Calculated properties

rev-vdW-DF2//r2SCAN+rVV10 gives the reaction Hf(HCOO)2* + F* + HCOOH(g) → Hf(HCOO)3* + HF(g) at a top Hf atom (originally bonded to 6 F) on (100) surface of HfF4 (1.52 nm² cell) (remark: not checked against measurements) a reaction energy of the ligand's uptake of -0.32 eV. r2SCAN+rVV10 gives the reaction Al* + F* + SiI4(g) → AlI* + SiFI3(g) at a top Al atom (originally bonded to 2 O and 2 F) on amorphous Al2O3 (7.2 F nm⁻²) (1.11 nm² cell) (remark: not checked against measurements; one patch of a glass that a learned potential made; the surface is metastable, as it has a lower form) a reaction energy of the ligand's uptake of -0.20 eV. HSE06-D3(BJ)//r2SCAN+rVV10 gives the reaction La* + THF(g) → La(THF)* at a top La atom (originally bonded to 8 Cl) on (10-10) surface of LaCl3 (1.96 nm² cell) (remark: not checked against measurements) a reaction energy of the ligand's uptake of -1.24 eV. RPBE//r2SCAN+rVV10 gives the reaction Ga(CH3COO)2* + F* + CH3COOH(g) → Ga(CH3COO)3* + HF(g) at a top Ga atom (originally bonded to 3 F and 2 O) on (010) surface of fluorinated β-Ga2O3, 11.6 F atoms/nm² (1.37 nm² cell) (remark: not checked against measurements; a state may be metastable; the surface is metastable, as it has a lower form) a reaction energy of the ligand's uptake of 0.94 eV. ωB97M-V//r2SCAN+rVV10 gives the reaction InCl3* + TMEDA(g) → InCl3(TMEDA)* (TMEDA = tetramethylethylenediamine) at a top In atom (originally bonded to 5 O) on In2O3 (bixbyite), (111) surface, no adsorbates (1.78 nm² cell) (remark: not checked against measurements; a state may be metastable; the last uptake includes an O atom's return to its site) a reaction energy of the ligand's uptake of -1.84 eV. RPBE//r2SCAN+rVV10 predicts that the reaction Al* + F* + SiCl4(g) → AlCl* + SiFCl3(g) at the added Al atom (originally bonded to 5 F) on α-AlF3(01-12) carrying one AlF3 adspecies (1.92 nm² cell) (remark: not checked against measurements) has a reaction energy of the ligand's uptake of -0.16 eV. HSE06-D3(BJ)//r2SCAN+rVV10 gives the reaction Hf(acac)3* + F* + Hacac(g) → Hf(acac)4* + HF(g) at a top Hf atom (originally bonded to already come out onto the surface, 6.3 Å from its site, and has 6 F) on F-covered monoclinic HfO2(-111), 18.3 F atoms/nm² (in a rebuilt form of the surface, 1.31 nm² cell) (remark: not checked against measurements; a state may be metastable; crowded by its periodic images; the surface has many rebuilt forms, and lower ones may exist; the surface is metastable, as it has a lower form) a reaction energy of the ligand's uptake of 0.71 eV. RPBE//r2SCAN+rVV10 predicts that the reaction Hf* + pyridine(g) → Hf(py)* (py = pyridine) at a top Hf atom (originally bonded to 5 F and 1 O) on amorphous HfO2 (6.7 F nm⁻²) (1.19 nm² cell) (remark: not checked against measurements; a state may be metastable; one patch of a glass that a learned potential made; the surface is metastable, as it has a lower form) has a reaction energy of the ligand's uptake of -0.10 eV.